First-principles data

Formula	Space group	System	Theory	Remark	Result	measured
Nb2WMoS8	Pmm2	substitutional Se impurity at the S site (Se_S) (next to 1 Nb and 2 W), site fraction 1/16	DFT (LDA)	doubtful: it includes the strain energy of another functional's geometry	substitution energy 0.75 eV	-
ordered Bi2Te1.5S1.5	-	isolated sheet	DFT-PBEsol	-	formation energy -0.25 eV/atom	-
CdS	-	(11-20) film, about 8 Å thick, with Se for the outermost S	HSE03	-	electron affinity 3.96 eV	-
rock-salt HfC	Fm-3m	neutral H interstitial, 32-atom cell, Hf-rich	DFT-PBEsol	doubtful: it includes the strain energy of another functional's geometry	defect formation energy 0.67 eV	-
Ba2AlTaO6 (barium aluminum tantalate)	P4/mmm	substitutional Sn impurity at the Al site (Sn_Al), site fraction 1/4	DFT-PBE	-	lattice parameter along the a axis 4.065 Å; c-axis length 8.108 Å; avg. dopant–NN distance (6 neighbors) 2.103 Å; ΔV_atom/V_atom 1.865 %	-
In2GaAlAs3P	Cm	(010) surface, 10.3 Å film	PET-MAD-S 1.6 (machine-learned potential)	-	specific surface energy 0.68 J m⁻²	-
Na8Tl2Cl7FBr2	Pm	-	DFT-PBEsol	-	average distance from Cl to its 6 nearest neighbors 2.882 Å; average distance from F to its 6 nearest neighbors 2.707 Å	-
rutile VO2	P42/mnm	(100) surface, 11.5 Å film	DFT-PBE	-	theoretical electronic band gap 0.00 eV	bulk VO2 (monoclinic M1, P21/c): optical gap 0.6 eV (insulating phase)